Computed values

eta-AuSn4 (space group Ccce), (010)-plane biaxial strain: +1.6% | SevenNet-l3i5 (machine-learned potential) | strain energy per atom 1.245 meV per atom | mean in-plane stress (negative in compression) 0.468 GPa
GeSi5 (space group I-4m2), [110] axis strained uniaxially by -2% | Tersoff (force field) | strain energy per atom 2.469 meV per atom | σ_uniaxial (tensile > 0) -1.900 GPa
Ti4CoSi (space group I422) | DFT (r2SCAN) | enthalpy of formation -0.4 eV/atom
Ca2MgBiAs (space group Cmc21) | DFT (LDA) | average volume per atom 26 Å³/atom
K2SbBr5 (space group C2) | DFT (r2SCAN) (remark: without LO-TO splitting) | top zone-centre optical mode 190 cm^-1
RbKAuAs (space group P21/m), -1.5% biaxial strain in the (010) plane | DFT-PBEsol (remark: doubtful) | average high-frequency dielectric constant 7.217 | zero-frequency electronic refractive index (directional average) 2.687
Li2SrCaSb2 (space group P-3m1) | DFT-PBEsol | lowest q = 0 optical phonon frequency ν_opt (minus sign if imaginary) 82.36 cm^-1
As2S3 (space group C2/m) | r2SCAN+D3(BJ) | mean first-shell distance at the S site 2.457 Å
Re2CoGa (space group F-43m) | OFR2 | total magnetic moment per atom 0.5 μ_B/atom
WMoTaC3 (space group P-6), lattice fixed to that of WMoCrC3 | DFT (LDA) | density of states within about 0.2 eV of the Fermi energy 0.334 states/eV per atom
BeCdSn2Sb4 (space group I-4) | PET-OMAD-S (machine-learned potential) | average volume per atom 31 Å³/atom
Ag2InSn (space group Amm2) | DFT (r2SCAN) | average volume per atom 22 Å³/atom
Ge4As3P (space group I4mm) | DFT-PBEsol | average volume per atom 19 Å³/atom
hafnium oxide (HfO2) (space group Pa-3) | hybrid DFT (HSE06) | enthalpy of formation -3.5 eV/atom [measured: HfO2 (monoclinic, P21/c): formation enthalpy -1144.7 kJ/mol (298 K)]
Hf2AlN MAX phase (space group P63/mmc) | DFT-PBEsol | average volume per atom 15 Å³/atom
CdNS3 (space group R-3) | DFT (r2SCAN) (remark: doubtful: it includes the strain energy of another functional's geometry) | enthalpy of formation 0.1 eV/atom